Relaxed structures from a DFT study of In at the coincidence interface of Mo(110) with β-Si3N4(0001)

They can include metastable forms and reference structures, such as a clean host or a free molecule. Learned potentials proposed many of the starting structures, and made any amorphous part.

A periodic cell (InMo89N64Si48), relaxed in r2SCAN with the first 43 atoms held:
202
Lattice="0 7.7175 0 -13.6428 0 0 -1.589 -1.1952 25.0863" pbc="T T T"
Mo -8.42 0.877 0.298
Mo -11.044 1.123 0.42
Mo -5.679 1.087 0.377
Mo -12.134 3.573 0.398
Mo -6.43 3.648 0.365
Mo -1.152 3.65 0.389
Mo -9.145 3.692 0.401
Mo -12.894 6.326 0.419
Mo -1.97 6.362 0.403
Mo -0.095 1.065 0.539
Mo -3.803 3.901 0.468
Mo -4.747 6.328 0.488
Mo -2.956 1.171 0.599
Mo -10.226 6.048 0.669
Mo -7.429 6.262 0.733
N -11.529 1.501 22.033
N -2.222 1.028 22.066
N -6.637 1.457 22.091
Si -14.833 2.458 22.116
N -9.056 4.964 22.099
N -4.761 5.199 22.065
N -13.46 5.405 22.12
Si -10.848 -0.092 22.189
Si -8.401 1.648 22.213
Si -4.013 3.615 22.18
N -2.261 3.849 22.215
Si -1.586 5.47 22.223
Si -7.99 6.339 22.232
N -9.079 0.025 22.329
N -4.514 -0.034 23.431
Si -12.052 2.371 23.426
N -13.751 2.521 23.428
Si -2.784 0.249 23.51
Si -5.623 1.343 23.496
Si -12.49 5.491 23.542
Si -5.175 6.053 23.508
N -11.491 -0.788 23.635
N -8.998 2.539 23.582
N -4.45 2.666 23.573
N -11.335 4.028 23.596
Si -9.538 4.213 23.588
N -6.906 6.341 23.62
N -2.11 6.243 23.74
Mo -10.162 2.352 2.574
Mo -7.417 2.395 2.603
Mo -0.176 4.97 2.599
Mo -11.989 7.51 2.639
Mo -6.505 -0.111 2.715
Mo -12.909 2.387 2.696
Mo -4.71 2.435 2.672
Mo -1.982 2.444 2.651
Mo -11.085 4.904 2.68
Mo -8.317 4.918 2.743
Mo -5.602 4.962 2.723
Mo -2.889 5.008 2.676
Mo -9.254 7.542 2.681
Mo -1.078 7.533 2.669
Mo -3.818 7.552 2.676
Mo -13.823 1.106 4.875
Mo -11.08 1.089 4.894
Mo -8.361 1.103 4.874
Mo -5.618 1.113 4.886
Mo -2.895 1.11 4.903
Mo -12 3.653 4.888
Mo -9.263 3.654 4.884
Mo -6.525 3.665 4.906
Mo -3.796 3.685 4.904
Mo -1.079 3.688 4.9
Mo -12.905 6.24 4.88
Mo -10.182 6.24 4.894
Mo -7.447 6.248 4.92
Mo -4.721 6.248 4.911
Mo -1.989 6.255 4.898
Mo -12.015 -0.179 7.099
Mo -9.266 -0.195 7.116
Mo -6.534 -0.19 7.14
Mo -3.804 -0.178 7.131
Mo -1.084 -0.182 7.131
Mo -12.914 2.391 7.114
Mo -10.167 2.37 7.103
Mo -7.445 2.39 7.118
Mo -4.713 2.394 7.12
Mo -2 2.399 7.125
Mo -11.094 4.95 7.102
Mo -8.359 4.943 7.102
Mo -13.831 4.961 7.121
Mo -5.615 4.965 7.139
Mo -2.903 4.978 7.146
Mo -5.642 1.046 9.312
Mo -13.866 1.142 9.345
Mo -11.107 1.097 9.305
Mo -8.339 1.086 9.332
Mo -12.004 3.617 9.313
Mo -6.559 3.677 9.293
Mo -12.902 6.219 9.324
Mo -10.165 6.233 9.271
Mo -2.921 1.078 9.362
Mo -9.287 3.661 9.358
Mo -3.813 3.691 9.38
Mo -1.118 3.681 9.361
Mo -7.444 6.215 9.352
Mo -4.752 6.23 9.428
Mo -2.037 6.271 9.396
Mo -12.052 -0.152 11.439
Mo -9.236 -0.205 11.419
Mo -4.764 2.432 11.366
Mo -13.774 4.973 11.439
Mo -1.056 -0.157 11.532
Mo -7.416 2.391 11.504
Mo -6.498 -0.093 11.631
Mo -10.169 2.221 11.559
Mo -12.898 2.392 11.56
Mo -8.27 4.805 11.618
Mo -5.681 5.027 11.649
Mo -2.108 2.27 11.728
In -11.058 4.935 11.735
Mo -2.868 5.007 11.66
Mo -3.801 -0.076 11.753
N -2.347 0.679 13.136
N -11.536 1.457 13.37
N -2.366 3.649 13.365
N -6.794 1.325 13.46
Si -4.11 3.519 13.502
N -4.667 5.189 13.502
Si -1.328 6.131 13.474
Si -10.916 -0.223 13.57
Si -8.531 1.585 13.598
Si -14.304 3.367 13.586
N -8.91 4.927 13.599
Si -7.952 6.364 13.61
N -9.167 -0.058 13.673
N -13.666 5.012 13.789
N -4.578 0.029 14.717
Si -2.826 0.269 14.807
Si -5.697 1.401 14.841
N -11.325 3.888 14.839
Si -12.021 2.262 14.867
Si -9.562 4.079 14.93
Si -5.222 6.11 14.874
N -13.765 2.489 14.977
N -8.92 2.461 15.033
N -4.614 2.775 14.979
Si -12.428 5.235 15.003
N -6.963 6.322 15.03
N -2.027 6.45 15.001
N -11.447 6.681 15.006
N -2.31 1.097 16.284
N -11.577 1.416 16.341
Si -1.211 2.469 16.33
N -2.263 3.888 16.284
Si -10.849 -0.187 16.419
N -9.089 -0.009 16.413
N -6.62 1.435 16.354
Si -8.376 1.604 16.432
Si -4.032 3.674 16.359
N -9.085 4.903 16.4
N -13.419 5.308 16.441
N -4.75 5.286 16.35
Si -1.54 5.495 16.376
Si -8.017 6.304 16.428
N -4.554 0.022 17.738
Si -2.796 0.22 17.744
Si -5.605 1.439 17.776
Si -12.102 2.275 17.768
N -13.873 2.418 17.782
N -4.541 2.847 17.807
N -11.379 3.886 17.8
Si -9.612 4.069 17.83
Si -5.267 6.125 17.791
N -2.038 6.343 17.817
N -8.858 2.474 17.859
Si -12.425 5.305 17.859
N -7.031 6.289 17.862
N -11.362 6.713 17.866
N -2.28 1.036 19.203
N -11.598 1.443 19.214
N -6.592 1.467 19.231
Si -1.222 2.451 19.219
N -2.265 3.872 19.239
N -4.783 5.268 19.23
Si -10.835 -0.148 19.292
N -9.076 0.025 19.326
Si -8.356 1.634 19.298
Si -4.024 3.675 19.255
N -9.095 4.913 19.264
N -13.427 5.349 19.284
Si -1.557 5.486 19.276
Si -8.029 6.32 19.305
Si -2.796 0.193 20.647
Si -12.1 2.323 20.626
N -13.864 2.451 20.643
N -11.357 -0.962 20.745
N -4.557 0.006 20.677
Si -5.603 1.429 20.666
N -8.86 2.484 20.732
N -4.518 2.814 20.691
N -11.381 3.933 20.717
Si -9.604 4.088 20.708
Si -12.426 5.354 20.709
Si -5.275 6.108 20.673
N -7.032 6.313 20.738
N -2.07 6.308 20.73

A periodic cell (InMo89N64Si48), relaxed in r2SCAN with the first 43 atoms held:
202
Lattice="0 7.7175 0 -13.6428 0 0 -1.589 -1.1952 25.0863" pbc="T T T"
Mo -8.42 0.877 0.298
Mo -11.044 1.123 0.42
Mo -5.679 1.087 0.377
Mo -12.134 3.573 0.398
Mo -6.43 3.648 0.365
Mo -1.152 3.65 0.389
Mo -9.145 3.692 0.401
Mo -12.894 6.326 0.419
Mo -1.97 6.362 0.403
Mo -0.095 1.065 0.539
Mo -3.803 3.901 0.468
Mo -4.747 6.328 0.488
Mo -2.956 1.171 0.599
Mo -10.226 6.048 0.669
Mo -7.429 6.262 0.733
N -11.529 1.501 22.033
N -2.222 1.028 22.066
N -6.637 1.457 22.091
Si -14.833 2.458 22.116
N -9.056 4.964 22.099
N -4.761 5.199 22.065
N -13.46 5.405 22.12
Si -10.848 -0.092 22.189
Si -8.401 1.648 22.213
Si -4.013 3.615 22.18
N -2.261 3.849 22.215
Si -1.586 5.47 22.223
Si -7.99 6.339 22.232
N -9.079 0.025 22.329
N -4.514 -0.034 23.431
Si -12.052 2.371 23.426
N -13.751 2.521 23.428
Si -2.784 0.249 23.51
Si -5.623 1.343 23.496
Si -12.49 5.491 23.542
Si -5.175 6.053 23.508
N -11.491 -0.788 23.635
N -8.998 2.539 23.582
N -4.45 2.666 23.573
N -11.335 4.028 23.596
Si -9.538 4.213 23.588
N -6.906 6.341 23.62
N -2.11 6.243 23.74
Mo -10.152 2.36 2.578
Mo -7.406 2.404 2.599
Mo -0.166 4.979 2.602
Mo -11.98 7.519 2.643
Mo -6.5 -0.104 2.718
Mo -12.9 2.396 2.695
Mo -4.702 2.441 2.671
Mo -1.967 2.449 2.656
Mo -11.076 4.912 2.684
Mo -8.311 4.929 2.745
Mo -5.59 4.97 2.72
Mo -2.881 5.014 2.673
Mo -1.07 7.541 2.667
Mo -9.248 7.552 2.679
Mo -3.805 7.558 2.678
Mo -13.795 1.121 4.887
Mo -11.065 1.11 4.896
Mo -8.348 1.116 4.882
Mo -5.596 1.13 4.883
Mo -2.873 1.124 4.902
Mo -11.988 3.673 4.891
Mo -9.247 3.672 4.887
Mo -6.507 3.683 4.905
Mo -3.77 3.7 4.903
Mo -1.061 3.706 4.898
Mo -12.889 6.256 4.883
Mo -10.168 6.257 4.9
Mo -7.422 6.268 4.909
Mo -4.699 6.264 4.91
Mo -1.964 6.27 4.906
Mo -11.978 -0.157 7.117
Mo -9.233 -0.166 7.105
Mo -6.513 -0.159 7.139
Mo -3.77 -0.158 7.134
Mo -1.057 -0.151 7.13
Mo -12.887 2.423 7.119
Mo -10.15 2.407 7.092
Mo -7.401 2.413 7.1
Mo -4.677 2.417 7.113
Mo -1.963 2.423 7.13
Mo -11.076 4.981 7.122
Mo -8.336 4.982 7.11
Mo -5.58 4.991 7.132
Mo -2.869 5.002 7.144
Mo -13.787 4.987 7.152
Mo -11.074 1.118 9.304
Mo -8.326 1.143 9.317
Mo -5.609 1.068 9.305
Mo -9.209 3.729 9.275
Mo -6.5 3.711 9.278
Mo -12.874 6.282 9.335
Mo -2.88 1.109 9.359
Mo -13.822 1.178 9.362
Mo -11.939 3.677 9.377
Mo -3.767 3.715 9.378
Mo -1.071 3.731 9.374
Mo -10.155 6.259 9.358
Mo -7.401 6.25 9.35
Mo -4.706 6.262 9.417
Mo -1.985 6.285 9.414
Mo -9.137 -0.139 11.375
Mo -4.722 2.425 11.362
Mo -1.048 -0.173 11.547
Mo -12.045 -0.066 11.509
Mo -7.331 2.429 11.502
Mo -8.264 4.86 11.536
Mo -13.59 5.012 11.498
Mo -6.454 -0.093 11.619
Mo -12.993 2.38 11.579
In -10.185 2.512 11.635
Mo -10.969 5.223 11.647
Mo -3.783 -0.041 11.738
Mo -2.048 2.304 11.718
Mo -2.862 4.997 11.656
Mo -5.651 5.055 11.654
N -2.35 0.684 13.136
N -11.737 1.206 13.442
N -2.359 3.655 13.366
N -6.732 1.293 13.453
Si -4.102 3.509 13.503
N -9.197 4.993 13.498
N -4.661 5.174 13.505
Si -1.338 6.103 13.474
Si -10.885 -0.37 13.607
N -9.16 -0.044 13.639
Si -8.442 1.547 13.582
Si -14.307 3.359 13.607
Si -8.02 6.306 13.559
N -13.655 5.003 13.793
N -4.584 -0.003 14.737
Si -2.831 0.251 14.809
Si -5.673 1.381 14.849
N -11.375 3.774 14.828
Si -12.094 2.141 14.864
Si -9.631 4.048 14.884
Si -5.25 6.085 14.862
N -13.813 2.47 14.996
N -8.901 2.454 14.976
N -4.605 2.76 14.98
Si -12.43 5.16 15.025
N -7.015 6.24 14.976
N -2.022 6.437 15.004
N -11.412 6.575 15.06
N -2.334 1.08 16.292
N -6.627 1.414 16.343
Si -1.243 2.456 16.346
N -2.284 3.88 16.295
N -4.779 5.27 16.344
Si -10.859 -0.233 16.439
N -9.1 -0.03 16.395
N -11.612 1.354 16.354
Si -8.386 1.588 16.406
Si -4.048 3.665 16.362
N -9.117 4.869 16.361
Si -1.549 5.482 16.384
Si -8.044 6.268 16.399
N -13.432 5.272 16.453
N -4.571 0.007 17.744
Si -2.813 0.206 17.75
Si -5.618 1.425 17.776
Si -12.12 2.246 17.767
N -13.89 2.401 17.787
N -8.868 2.454 17.837
N -4.556 2.836 17.808
N -11.393 3.857 17.793
Si -9.627 4.047 17.81
Si -5.286 6.111 17.785
N -7.053 6.266 17.836
N -2.048 6.332 17.822
Si -12.436 5.278 17.869
N -11.364 6.678 17.889
N -2.293 1.029 19.206
N -11.608 1.427 19.217
N -6.602 1.457 19.229
Si -1.233 2.441 19.225
N -2.276 3.863 19.243
N -9.101 4.896 19.246
N -4.797 5.259 19.226
Si -10.843 -0.163 19.3
N -9.084 0.014 19.319
Si -8.366 1.623 19.288
Si -4.036 3.667 19.254
N -13.436 5.335 19.292
Si -1.566 5.476 19.281
Si -8.04 6.306 19.291
Si -12.103 2.317 20.625
N -13.868 2.446 20.644
N -4.564 0.001 20.679
Si -2.803 0.189 20.651
Si -5.609 1.425 20.664
N -8.864 2.478 20.725
N -4.525 2.811 20.693
N -11.383 3.928 20.713
Si -9.605 4.084 20.703
Si -12.428 5.347 20.712
Si -5.281 6.102 20.67
N -7.04 6.306 20.728
N -2.076 6.304 20.733
N -11.359 -0.97 20.754

A periodic cell (InMo89N64Si48), relaxed in r2SCAN with the first 43 atoms held:
202
Lattice="0 7.7175 0 -13.6428 0 0 -1.589 -1.1952 25.0863" pbc="T T T"
Mo -8.42 0.877 0.298
Mo -11.044 1.123 0.42
Mo -5.679 1.087 0.377
Mo -12.134 3.573 0.398
Mo -6.43 3.648 0.365
Mo -1.152 3.65 0.389
Mo -9.145 3.692 0.401
Mo -12.894 6.326 0.419
Mo -1.97 6.362 0.403
Mo -0.095 1.065 0.539
Mo -3.803 3.901 0.468
Mo -4.747 6.328 0.488
Mo -2.956 1.171 0.599
Mo -10.226 6.048 0.669
Mo -7.429 6.262 0.733
N -11.529 1.501 22.033
N -2.222 1.028 22.066
N -6.637 1.457 22.091
Si -14.833 2.458 22.116
N -9.056 4.964 22.099
N -4.761 5.199 22.065
N -13.46 5.405 22.12
Si -10.848 -0.092 22.189
Si -8.401 1.648 22.213
Si -4.013 3.615 22.18
N -2.261 3.849 22.215
Si -1.586 5.47 22.223
Si -7.99 6.339 22.232
N -9.079 0.025 22.329
N -4.514 -0.034 23.431
Si -12.052 2.371 23.426
N -13.751 2.521 23.428
Si -2.784 0.249 23.51
Si -5.623 1.343 23.496
Si -12.49 5.491 23.542
Si -5.175 6.053 23.508
N -11.491 -0.788 23.635
N -8.998 2.539 23.582
N -4.45 2.666 23.573
N -11.335 4.028 23.596
Si -9.538 4.213 23.588
N -6.906 6.341 23.62
N -2.11 6.243 23.74
Mo -10.148 2.353 2.575
Mo -7.407 2.398 2.6
Mo -0.164 4.971 2.596
Mo -11.977 7.513 2.639
Mo -6.497 -0.109 2.719
Mo -12.9 2.389 2.695
Mo -4.701 2.436 2.675
Mo -1.971 2.443 2.655
Mo -11.076 4.904 2.68
Mo -8.307 4.921 2.743
Mo -5.592 4.962 2.72
Mo -2.883 5.009 2.674
Mo -9.246 7.545 2.678
Mo -1.069 7.533 2.669
Mo -3.81 7.555 2.675
Mo -13.793 1.113 4.879
Mo -11.061 1.093 4.888
Mo -8.344 1.106 4.883
Mo -5.602 1.118 4.888
Mo -2.875 1.116 4.901
Mo -11.979 3.66 4.884
Mo -9.245 3.656 4.886
Mo -6.507 3.669 4.909
Mo -3.774 3.691 4.907
Mo -1.064 3.695 4.897
Mo -12.883 6.246 4.878
Mo -10.159 6.243 4.893
Mo -7.429 6.249 4.912
Mo -4.703 6.252 4.914
Mo -1.962 6.263 4.891
Mo -11.974 -0.186 7.105
Mo -9.238 -0.182 7.108
Mo -6.515 -0.178 7.126
Mo -3.774 -0.175 7.127
Mo -1.068 -0.17 7.128
Mo -12.884 2.394 7.107
Mo -10.148 2.384 7.103
Mo -7.414 2.4 7.117
Mo -4.679 2.402 7.117
Mo -1.96 2.397 7.118
Mo -13.79 4.964 7.128
Mo -11.07 4.957 7.108
Mo -8.329 4.956 7.126
Mo -5.594 4.977 7.143
Mo -2.873 4.982 7.134
Mo -5.618 1.035 9.312
Mo -13.797 1.146 9.327
Mo -11.069 1.123 9.318
Mo -8.331 1.103 9.334
Mo -9.244 3.679 9.315
Mo -6.494 3.669 9.345
Mo -3.726 3.726 9.337
Mo -10.153 6.209 9.341
Mo -7.414 6.232 9.347
Mo -12.867 6.254 9.318
Mo -2.89 1.107 9.384
Mo -11.946 3.649 9.367
Mo -1.056 3.709 9.359
Mo -4.71 6.236 9.391
Mo -1.96 6.273 9.375
Mo -9.185 -0.192 11.403
Mo -1.028 -0.186 11.531
Mo -12.005 -0.145 11.458
Mo -7.542 2.39 11.496
In -4.79 2.377 11.531
Mo -13.59 4.963 11.49
Mo -6.465 -0.117 11.65
Mo -12.917 2.347 11.582
Mo -10.191 2.341 11.592
Mo -8.32 4.832 11.571
Mo -10.983 4.997 11.568
Mo -2.84 5.023 11.628
Mo -5.639 5.117 11.618
Mo -3.701 -0.212 11.674
Mo -1.929 2.263 11.665
N -2.381 0.669 13.096
N -11.562 1.411 13.334
N -2.394 3.626 13.302
N -6.82 1.319 13.468
N -9.114 4.969 13.536
N -4.678 5.216 13.548
Si -1.28 6.17 13.479
Si -10.916 -0.316 13.568
Si -8.554 1.581 13.606
Si -14.33 3.364 13.58
Si -4.096 3.613 13.604
Si -8.02 6.336 13.586
N -9.189 -0.052 13.669
N -13.669 5.001 13.797
N -4.615 0.031 14.752
Si -2.859 0.261 14.788
Si -12.056 2.223 14.841
N -11.368 3.847 14.842
Si -5.731 1.398 14.852
Si -9.617 4.072 14.91
Si -5.267 6.12 14.892
N -13.801 2.471 14.964
N -8.934 2.47 15.032
N -4.637 2.777 14.995
Si -12.443 5.206 15.018
N -7.021 6.281 15.005
N -2.035 6.45 14.989
N -11.464 6.651 15.026
N -2.34 1.091 16.272
N -11.608 1.398 16.329
Si -1.238 2.46 16.323
N -2.291 3.887 16.271
Si -10.873 -0.197 16.423
N -9.114 -0.009 16.411
N -6.645 1.434 16.362
Si -8.402 1.606 16.433
Si -4.059 3.677 16.383
N -9.123 4.899 16.384
N -13.443 5.295 16.448
N -4.784 5.285 16.362
Si -1.56 5.495 16.373
Si -8.053 6.296 16.421
N -4.576 0.02 17.748
Si -2.818 0.218 17.741
Si -5.626 1.434 17.784
Si -12.123 2.268 17.757
N -13.895 2.413 17.772
N -4.56 2.843 17.818
N -11.4 3.879 17.797
Si -9.635 4.067 17.825
Si -5.292 6.125 17.8
N -2.057 6.34 17.815
N -8.878 2.473 17.86
Si -12.444 5.299 17.862
N -7.057 6.285 17.852
N -11.379 6.706 17.871
N -2.293 1.035 19.199
N -11.613 1.44 19.207
N -6.607 1.465 19.236
Si -1.234 2.448 19.217
N -2.278 3.871 19.235
N -4.799 5.266 19.233
Si -10.85 -0.15 19.292
N -9.09 0.025 19.325
Si -8.371 1.634 19.3
Si -4.037 3.675 19.262
N -9.109 4.912 19.259
N -13.44 5.347 19.288
Si -1.569 5.486 19.276
Si -8.045 6.319 19.302
Si -2.802 0.193 20.648
Si -12.106 2.321 20.624
N -13.871 2.45 20.638
N -11.363 -0.963 20.747
N -4.564 0.005 20.679
Si -5.609 1.428 20.667
N -8.867 2.485 20.733
N -4.524 2.813 20.694
N -11.387 3.932 20.714
Si -9.61 4.089 20.709
Si -12.432 5.353 20.709
Si -5.282 6.108 20.676
N -7.04 6.312 20.733
N -2.077 6.307 20.73

A periodic cell (InMo89N64Si48), relaxed in r2SCAN with the first 43 atoms held:
202
Lattice="0 7.7175 0 -13.6428 0 0 -1.589 -1.1952 25.0863" pbc="T T T"
Mo -8.42 0.877 0.298
Mo -11.044 1.123 0.42
Mo -5.679 1.087 0.377
Mo -12.134 3.573 0.398
Mo -6.43 3.648 0.365
Mo -1.152 3.65 0.389
Mo -9.145 3.692 0.401
Mo -12.894 6.326 0.419
Mo -1.97 6.362 0.403
Mo -0.095 1.065 0.539
Mo -3.803 3.901 0.468
Mo -4.747 6.328 0.488
Mo -2.956 1.171 0.599
Mo -10.226 6.048 0.669
Mo -7.429 6.262 0.733
N -11.529 1.501 22.033
N -2.222 1.028 22.066
N -6.637 1.457 22.091
Si -14.833 2.458 22.116
N -9.056 4.964 22.099
N -4.761 5.199 22.065
N -13.46 5.405 22.12
Si -10.848 -0.092 22.189
Si -8.401 1.648 22.213
Si -4.013 3.615 22.18
N -2.261 3.849 22.215
Si -1.586 5.47 22.223
Si -7.99 6.339 22.232
N -9.079 0.025 22.329
N -4.514 -0.034 23.431
Si -12.052 2.371 23.426
N -13.751 2.521 23.428
Si -2.784 0.249 23.51
Si -5.623 1.343 23.496
Si -12.49 5.491 23.542
Si -5.175 6.053 23.508
N -11.491 -0.788 23.635
N -8.998 2.539 23.582
N -4.45 2.666 23.573
N -11.335 4.028 23.596
Si -9.538 4.213 23.588
N -6.906 6.341 23.62
N -2.11 6.243 23.74
Mo -10.161 2.358 2.574
Mo -7.415 2.402 2.599
Mo -0.176 4.976 2.603
Mo -11.989 7.516 2.641
Mo -6.505 -0.105 2.716
Mo -12.909 2.393 2.694
Mo -4.706 2.44 2.673
Mo -1.978 2.446 2.656
Mo -11.087 4.91 2.679
Mo -8.318 4.925 2.741
Mo -5.6 4.966 2.72
Mo -2.889 5.011 2.677
Mo -9.253 7.55 2.678
Mo -1.077 7.537 2.669
Mo -3.814 7.555 2.68
Mo -13.817 1.117 4.887
Mo -11.082 1.103 4.889
Mo -8.367 1.113 4.877
Mo -5.616 1.125 4.883
Mo -2.888 1.12 4.907
Mo -12.001 3.666 4.889
Mo -9.265 3.664 4.882
Mo -6.525 3.677 4.903
Mo -3.785 3.694 4.907
Mo -1.072 3.701 4.897
Mo -12.9 6.253 4.882
Mo -10.184 6.251 4.893
Mo -7.441 6.257 4.913
Mo -4.714 6.259 4.911
Mo -1.978 6.262 4.908
Mo -12.006 -0.177 7.116
Mo -9.268 -0.167 7.099
Mo -6.533 -0.165 7.123
Mo -3.786 -0.164 7.12
Mo -1.077 -0.172 7.13
Mo -12.911 2.403 7.121
Mo -10.179 2.397 7.1
Mo -7.434 2.41 7.108
Mo -4.707 2.413 7.115
Mo -1.988 2.41 7.136
Mo -13.82 4.966 7.148
Mo -11.095 4.963 7.11
Mo -8.366 4.978 7.104
Mo -5.599 4.986 7.133
Mo -2.885 4.987 7.15
Mo -11.097 1.129 9.312
Mo -8.359 1.129 9.302
Mo -5.636 1.068 9.293
Mo -2.891 1.122 9.347
Mo -9.267 3.678 9.325
Mo -6.567 3.715 9.279
Mo -10.181 6.232 9.34
Mo -7.455 6.24 9.318
Mo -12.896 6.254 9.33
Mo -13.847 1.161 9.372
Mo -11.971 3.666 9.375
Mo -3.794 3.711 9.381
Mo -1.079 3.706 9.395
Mo -4.749 6.236 9.387
Mo -1.995 6.276 9.415
Mo -4.798 2.506 11.332
Mo -9.209 -0.134 11.408
Mo -12.034 -0.137 11.461
Mo -7.422 2.434 11.482
Mo -8.341 4.844 11.549
Mo -13.601 4.969 11.51
Mo -1.018 -0.176 11.584
Mo -6.629 -0.083 11.595
Mo -10.21 2.337 11.58
Mo -12.903 2.374 11.582
Mo -10.985 5.053 11.585
Mo -5.689 5.053 11.65
Mo -2.877 4.938 11.671
In -3.874 -0.11 11.807
Mo -2.075 2.252 11.751
N -2.157 0.741 13.24
N -11.562 1.417 13.348
N -6.785 1.313 13.45
N -2.353 3.641 13.382
Si -4.1 3.469 13.506
N -9.126 4.983 13.52
N -4.682 5.133 13.5
Si -1.41 6.033 13.475
Si -10.908 -0.293 13.576
Si -8.518 1.593 13.582
Si -14.295 3.337 13.607
Si -8.008 6.339 13.573
N -9.177 -0.04 13.664
N -13.671 4.997 13.789
N -4.566 -0.003 14.749
Si -2.799 0.258 14.824
Si -5.687 1.366 14.839
N -11.359 3.856 14.841
Si -12.035 2.228 14.86
Si -9.608 4.076 14.9
Si -5.231 6.081 14.861
N -13.77 2.468 14.997
N -8.911 2.476 15.012
N -4.6 2.735 14.986
Si -12.444 5.215 15.013
N -6.997 6.265 14.986
N -2.047 6.411 15.012
N -11.457 6.658 15.024
N -2.305 1.073 16.307
N -11.578 1.4 16.341
N -6.624 1.412 16.346
Si -1.216 2.449 16.346
N -2.271 3.865 16.297
N -4.77 5.258 16.345
Si -10.853 -0.201 16.425
N -9.094 -0.014 16.399
Si -8.379 1.603 16.416
Si -4.039 3.651 16.361
N -9.109 4.898 16.374
N -13.432 5.293 16.45
Si -1.553 5.474 16.39
Si -8.03 6.29 16.406
N -4.561 0.004 17.748
Si -2.804 0.203 17.756
Si -5.611 1.421 17.775
Si -12.104 2.267 17.766
N -13.873 2.407 17.791
N -8.858 2.47 17.847
N -4.547 2.829 17.811
N -11.384 3.877 17.798
Si -9.618 4.063 17.816
Si -5.276 6.108 17.784
N -7.042 6.275 17.843
N -2.049 6.325 17.828
Si -12.431 5.296 17.863
N -11.366 6.703 17.872
N -2.283 1.026 19.21
N -11.597 1.439 19.215
N -6.597 1.457 19.23
Si -1.224 2.44 19.225
N -2.27 3.861 19.246
N -4.793 5.256 19.228
Si -10.838 -0.153 19.293
N -9.079 0.021 19.32
Si -8.359 1.631 19.291
Si -4.03 3.664 19.255
N -9.098 4.907 19.253
N -13.431 5.342 19.289
Si -1.562 5.475 19.283
Si -8.033 6.315 19.294
Si -12.099 2.321 20.625
N -13.864 2.447 20.646
N -11.357 -0.965 20.748
N -4.56 0 20.68
Si -2.799 0.188 20.651
Si -5.606 1.424 20.665
N -8.861 2.482 20.728
N -4.521 2.809 20.695
N -11.38 3.931 20.716
Si -9.603 4.087 20.704
Si -12.426 5.351 20.71
Si -5.278 6.102 20.669
N -7.036 6.309 20.732
N -2.074 6.303 20.734
